DFT results

* In2H2O2SeS in Pm: DFT-PBEsol (remark: doubtful) mean electronic dielectric constant ε∞ 5.354, static refractive index n(0) averaged over directions 2.314
* PbCd5S6 in R3, no. 146: DFT-r2SCAN mean electronic dielectric constant ε∞ 5.661, static refractive index n(0) averaged over directions 2.379
* CaAuO2 in C2/m, no. 12: DFT-r2SCAN mean electronic dielectric constant ε∞ 6.916, static refractive index n(0) averaged over directions 2.630
* La3YO6 in Cm, no. 8: DFT-r2SCAN mean electronic dielectric constant ε∞ 4.384, static refractive index n(0) averaged over directions 2.094
* Na2LiTaSSe3 in Cm, no. 8: DFT-r2SCAN mean electronic dielectric constant ε∞ 2.602, static refractive index n(0) averaged over directions 1.613
* CaGa2B2O7 in R32, no. 155, at 2 GPa: EV93 mean electronic dielectric constant ε∞ 2.614, static refractive index n(0) averaged over directions 1.617, ne − no -0.054
* CdIn2S4 in I-42m, no. 121: DFT-PBEsol (remark: doubtful) mean electronic dielectric constant ε∞ 6.346, static refractive index n(0) averaged over directions 2.519 [lab value: CdIn2S4 (Fd-3m): electronic permittivity = 6.5, refractive index = 2.55]
* MgAlInS4 in P222, no. 16: r²SCAN+D3(BJ) mean electronic dielectric constant ε∞ 4.624, static refractive index n(0) averaged over directions 2.150
* RbScF2BrCl in I4/mmm, no. 139: DFT-PBEsol mean electronic dielectric constant ε∞ 2.893, static refractive index n(0) averaged over directions 1.701, ne − no 0.176
* Ca2ZnO3 in P-3m1: r²SCAN+D3(BJ) mean electronic dielectric constant ε∞ 3.926, static refractive index n(0) averaged over directions 1.981, ne − no -0.040
* RbHS in R3m, no. 160, at 3 GPa: DFT (LDA) mean electronic dielectric constant ε∞ 3.257, static refractive index n(0) averaged over directions 1.805, ne − no -0.091
* BaSrPtO3 in C2/m: DFT-PBEsol (remark: doubtful) mean electronic dielectric constant ε∞ 6.343, static refractive index n(0) averaged over directions 2.519
* Ba3Sr3B2P2O6 in P-6m2: DFT-PBEsol mean electronic dielectric constant ε∞ 5.092, static refractive index n(0) averaged over directions 2.256, ne − no -0.052
* sphalerite ZnTe, strained +2.25% in shear between [001] and [110]: DFT (LDA) (remark: doubtful) mean electronic dielectric constant ε∞ 9.170, static refractive index n(0) averaged over directions 3.028 [lab value: unstrained ZnTe (F-43m): electronic permittivity = 7.28 (300 K); unstrained ZnTe (zincblende, F-43m): refractive index = 2.72 (at 2870 nm)]
* Li3VS2Se2 in Cmm2, no. 35: DFT-r2SCAN mean electronic dielectric constant ε∞ 3.277, static refractive index n(0) averaged over directions 1.810
* CsMgAs in C2/m, no. 12: DFT-PBEsol (remark: doubtful) mean electronic dielectric constant ε∞ 7.085, static refractive index n(0) averaged over directions 2.662